Calculated properties

Crystal; Space group; Method; Result
Cl8CuFe2Rb; C2/m; r²SCAN+U+rVV10; energy of formation -1.18 eV per atom
Cu4Au4Zn; I4/mmm; DFT (r2SCAN); "quadrupole coupling size (Zn) 10.5 MHz; highest NQR line (Zn) 3.15 MHz"
LaAuBi; P63/mmc; r²SCAN+rVV10; "elastic constant (C11) 119 GPa; elastic constant (C12) 69.6 GPa; elastic constant (C13) 40.9 GPa; elastic constant (C33) 81.5 GPa; elastic constant (C44) 42.5 GPa"
Rb2AsI5; I4mm; r²SCAN+rVV10; "electrons per atom (filled shells, Rb 4p) 6.0; band centre from the valence band top (filled shells, Rb 4p) -10.23 eV; electrons per atom (filled shells, As 4s) 1.9; band centre from the valence band top (filled shells, As 4s) -10.08 eV; electrons per atom (filled shells, As 4p) 2.7; electrons per atom (filled shells, I 5p) 5.4"